Within DFT (r2SCAN), Pt5B2 (space group C2/c) is found to have a unit cell dimension a of 13.71 Å, a lattice parameter b of 4.795 Å, a c-axis lattice parameter of 5.870 Å, a density of 17.63 g/cc, an average nearest-neighbor distance of 2.125 Å and a conventional-cell β of 103.2 degrees. Within HSE06+D3, a sheet of As2Se3 (space group No. 164) (3 layers) is found to have a cleavage energy of 0.2 J/m^2. TaCoCuAl (space group P4mm) was studied in DFT (PBEsol), where its calculated bandgap equals 0.0 eV. Within DD-r2SCANH, a neutral Ga-on-Al antisite defect (site 3 of 3) in ordered In0.375Ga0.25Al0.375P (space group No. 6) (32-atom cell) is found to have a calculated largest spacing between adjacent energy levels near the Fermi level of 2.175 eV and a calculated HOMO-LUMO energy gap ΔE_HL of 2.175 eV. Within DFT (r2SCAN), a neutral In vacancy (site 6 of 8) in ordered InAs0.375Sb0.625 (space group No. 160) (48-atom cell) (remark: doubtful) is found to have a total spin magnetic moment of the cell of 0.376 Bohr magnetons and a maximum spin magnetic moment on a single atom of 0.060 Bohr magnetons. a CuGaOS(001) slab (space group No. 14) (5.9 Å film) was studied in hybrid DFT (HSE06), where its calculated bandgap equals 3.4 eV. an ordered Hf0.2Ti0.8C(110) slab (space group No. 139) (6.6 Å film) was studied in DFT (r2SCAN), where its specific surface energy equals 1.8 J/m^2. Rh at the Si position (4-fold site) in gamma-Si3N4 (16.7% Rh) was studied in PBEsol+DMFT, where its largest persistent d-electron local moment in the paramagnet equals 0.281 Bohr magnetons and its maximum equal-time d-shell moment equals 1.377 Bohr magnetons. Within hybrid DFT (HSE06), a Ti3AuAl2(100) slab (space group No. 65) (5.8 Å film) is found to have a calculated bandgap of 0.0 eV. Within HSE12s, a neutral Sr vacancy (12-fold site) in Sr6RhGa2 (space group No. 157) (27-atom cell) is found to have a N(E) within ~0.4 eV of E_F of 0.574 states/eV per atom. MgS (space group No. 8) was studied in r2SCAN+rVV10, where its m_e* equals 0.27 m₀. Hf2Zr2O (space group No. 123) was studied in rev-vdW-DF2, where its N(E) within ~0.4 eV of E_F equals 0.798 states/eV per atom.